Relaxed structures from a DFT study of P at the coherent interface of Cu(111) with two sheets of h-BN

They can include metastable forms and reference structures, such as a clean host or a free molecule. Learned potentials proposed many of the starting structures, and made any amorphous part.

A slab (B24Cu84N24P), relaxed in r2SCAN+rVV10 with the first 36 atoms held:
133
Lattice="7.5523 4.3603 0 -7.5523 4.3603 0 0 0 31.69" pbc="T T F"
B -1.234 2.165 9.799
B 1.283 2.165 9.799
N -2.493 2.891 9.792
N 0.024 2.891 9.792
N 2.542 2.891 9.792
B -5.011 4.345 9.799
B -2.493 4.345 9.799
B 0.024 4.345 9.799
B 2.542 4.345 9.799
B 5.059 4.345 9.799
N -6.269 5.071 9.792
N -3.752 5.072 9.792
N -1.234 5.072 9.792
N 1.283 5.072 9.792
N 3.801 5.072 9.792
N 6.318 5.072 9.792
B -3.752 6.525 9.799
B -1.234 6.525 9.799
B 1.283 6.525 9.799
B 3.801 6.525 9.799
N -2.493 7.251 9.792
N 0.024 7.252 9.792
N 2.542 7.252 9.792
B 0.024 8.705 9.799
Cu -2.493 2.891 12.914
Cu 0.024 2.891 12.914
Cu 2.542 2.891 12.914
Cu -6.269 5.071 12.914
Cu -3.752 5.072 12.914
Cu -1.234 5.072 12.914
Cu 1.283 5.072 12.914
Cu 3.801 5.072 12.914
Cu 6.318 5.072 12.914
Cu -2.493 7.251 12.914
Cu 0.024 7.252 12.914
Cu 2.542 7.252 12.914
P -1.471 2.301 4.517
B -2.521 2.907 6.199
N -1.211 2.151 6.425
N 1.298 2.161 6.548
B 0.068 2.905 6.484
N -5.007 4.343 6.513
N 0.028 4.347 6.545
N 5.059 4.341 6.545
N -2.495 4.364 6.484
B 6.327 5.027 6.484
B -6.257 5.064 6.53
B -3.744 5.073 6.522
B -1.244 5.073 6.532
B 3.794 5.079 6.532
N 3.783 6.517 6.484
B 2.545 7.244 6.522
N 0.035 8.694 6.548
B 2.554 2.892 6.564
N 2.542 4.342 6.569
B 1.286 5.072 6.561
N -3.748 6.527 6.57
N -1.232 6.525 6.569
N 1.283 6.52 6.57
B -2.492 7.249 6.561
B 0.03 7.241 6.564
Cu -1.234 2.165 14.947
Cu 1.283 2.165 14.947
Cu -5.011 4.345 14.947
Cu -2.493 4.345 14.946
Cu 0.024 4.345 14.947
Cu 2.542 4.345 14.946
Cu 5.059 4.345 14.947
Cu -3.752 6.525 14.947
Cu -1.234 6.525 14.947
Cu 1.283 6.525 14.946
Cu 3.8 6.525 14.947
Cu 0.024 8.705 14.947
Cu -2.488 1.441 16.997
Cu 0.03 1.441 16.997
Cu -6.264 3.621 16.997
Cu -3.747 3.621 16.997
Cu -1.229 3.621 16.997
Cu 1.288 3.621 16.997
Cu 3.806 3.621 16.997
Cu -5.005 5.801 16.997
Cu -2.488 5.801 16.997
Cu 0.03 5.801 16.997
Cu 2.547 5.801 16.997
Cu -1.229 7.982 16.997
Cu -1.231 0.713 19.054
Cu -5.007 2.893 19.054
Cu -2.49 2.894 19.054
Cu 0.028 2.893 19.054
Cu 2.545 2.893 19.054
Cu -6.266 5.074 19.054
Cu -3.748 5.074 19.054
Cu -1.231 5.074 19.054
Cu 1.287 5.074 19.054
Cu 3.804 5.074 19.054
Cu -2.49 7.254 19.054
Cu 0.028 7.254 19.054
Cu -3.748 2.167 21.111
Cu -1.231 2.167 21.111
Cu 1.287 2.167 21.111
Cu -7.524 4.347 21.111
Cu -5.007 4.347 21.111
Cu -2.49 4.347 21.111
Cu 0.028 4.347 21.111
Cu 2.545 4.347 21.111
Cu 5.063 4.347 21.111
Cu -3.748 6.527 21.111
Cu -1.231 6.527 21.111
Cu 1.287 6.527 21.111
Cu -2.484 1.443 23.162
Cu 0.033 1.443 23.162
Cu -6.26 3.623 23.162
Cu -3.743 3.623 23.162
Cu -1.226 3.623 23.162
Cu 1.292 3.623 23.162
Cu 3.809 3.623 23.162
Cu -5.002 5.803 23.162
Cu -2.484 5.803 23.162
Cu 0.033 5.803 23.162
Cu 2.551 5.803 23.162
Cu -1.226 7.984 23.162
Cu -1.226 0.716 25.201
Cu -5.002 2.896 25.201
Cu -2.485 2.896 25.201
Cu 0.033 2.896 25.201
Cu 2.55 2.896 25.201
Cu -6.261 5.076 25.201
Cu -3.744 5.076 25.201
Cu -1.226 5.076 25.201
Cu 1.291 5.076 25.201
Cu 3.809 5.076 25.201
Cu -2.485 7.256 25.201
Cu 0.032 7.256 25.201

A slab (B24Cu84N24P, net moment 3 μB), relaxed in r2SCAN+rVV10 with the first 36 atoms held:
133
Lattice="7.5523 4.3603 0 -7.5523 4.3603 0 0 0 31.69" pbc="T T F"
B -1.234 2.165 9.799
B 1.283 2.165 9.799
N -2.493 2.891 9.792
N 0.024 2.891 9.792
N 2.542 2.891 9.792
B -5.011 4.345 9.799
B -2.493 4.345 9.799
B 0.024 4.345 9.799
B 2.542 4.345 9.799
B 5.059 4.345 9.799
N -6.269 5.071 9.792
N -3.752 5.072 9.792
N -1.234 5.072 9.792
N 1.283 5.072 9.792
N 3.801 5.072 9.792
N 6.318 5.072 9.792
B -3.752 6.525 9.799
B -1.234 6.525 9.799
B 1.283 6.525 9.799
B 3.801 6.525 9.799
N -2.493 7.251 9.792
N 0.024 7.252 9.792
N 2.542 7.252 9.792
B 0.024 8.705 9.799
Cu -2.493 2.891 12.914
Cu 0.024 2.891 12.914
Cu 2.542 2.891 12.914
Cu -6.269 5.071 12.914
Cu -3.752 5.072 12.914
Cu -1.234 5.072 12.914
Cu 1.283 5.072 12.914
Cu 3.801 5.072 12.914
Cu 6.318 5.072 12.914
Cu -2.493 7.251 12.914
Cu 0.024 7.252 12.914
Cu 2.542 7.252 12.914
P -2.404 2.88 3.171
N -1.234 2.164 6.516
N 1.283 2.164 6.501
B -2.493 2.891 6.515
B 0.025 2.891 6.508
B 2.542 2.891 6.501
N -5.01 4.344 6.502
N -2.493 4.345 6.515
N 0.025 4.344 6.502
N 2.542 4.344 6.5
N 5.06 4.344 6.502
B -6.269 5.071 6.502
B -3.752 5.071 6.507
B -1.234 5.071 6.507
B 1.283 5.071 6.502
B 3.801 5.071 6.507
B 6.318 5.071 6.508
N -3.752 6.525 6.5
N -1.234 6.525 6.5
N 1.283 6.525 6.5
N 3.8 6.524 6.514
B -2.493 7.251 6.502
B 0.025 7.251 6.501
B 2.542 7.251 6.507
N 0.025 8.705 6.5
Cu -1.234 2.165 14.948
Cu 1.283 2.165 14.948
Cu -5.011 4.345 14.948
Cu -2.493 4.345 14.948
Cu 0.024 4.345 14.948
Cu 2.542 4.345 14.948
Cu 5.059 4.345 14.948
Cu -3.752 6.525 14.948
Cu -1.234 6.525 14.948
Cu 1.283 6.525 14.948
Cu 3.8 6.525 14.948
Cu 0.024 8.705 14.948
Cu -2.488 1.441 16.999
Cu 0.03 1.441 16.999
Cu -6.264 3.621 16.999
Cu -3.747 3.621 16.999
Cu -1.229 3.621 16.999
Cu 1.288 3.621 16.999
Cu 3.806 3.621 16.999
Cu -5.005 5.802 16.999
Cu -2.488 5.802 16.999
Cu 0.03 5.802 16.999
Cu 2.547 5.802 16.999
Cu -1.229 7.982 16.999
Cu -1.231 0.713 19.056
Cu -5.007 2.894 19.056
Cu -2.49 2.894 19.056
Cu 0.028 2.894 19.056
Cu 2.545 2.894 19.056
Cu -6.266 5.074 19.056
Cu -3.748 5.074 19.056
Cu -1.231 5.074 19.056
Cu 1.287 5.074 19.056
Cu 3.804 5.074 19.056
Cu -2.49 7.254 19.056
Cu 0.028 7.254 19.056
Cu -3.748 2.167 21.113
Cu -1.231 2.167 21.113
Cu 1.287 2.167 21.113
Cu -7.524 4.347 21.113
Cu -5.007 4.347 21.113
Cu -2.49 4.347 21.113
Cu 0.028 4.347 21.113
Cu 2.545 4.347 21.113
Cu 5.063 4.347 21.113
Cu -3.748 6.527 21.113
Cu -1.231 6.527 21.113
Cu 1.287 6.527 21.113
Cu -2.484 1.443 23.164
Cu 0.033 1.443 23.164
Cu -6.26 3.623 23.164
Cu -3.743 3.623 23.164
Cu -1.226 3.623 23.164
Cu 1.292 3.623 23.164
Cu 3.809 3.623 23.164
Cu -5.002 5.804 23.164
Cu -2.484 5.804 23.164
Cu 0.033 5.804 23.164
Cu 2.551 5.804 23.164
Cu -1.226 7.984 23.164
Cu -1.226 0.716 25.203
Cu -5.002 2.896 25.203
Cu -2.485 2.896 25.203
Cu 0.032 2.896 25.203
Cu 2.55 2.896 25.203
Cu -6.261 5.077 25.203
Cu -3.744 5.077 25.203
Cu -1.226 5.077 25.203
Cu 1.291 5.077 25.203
Cu 3.809 5.076 25.203
Cu -2.485 7.257 25.203
Cu 0.032 7.257 25.203
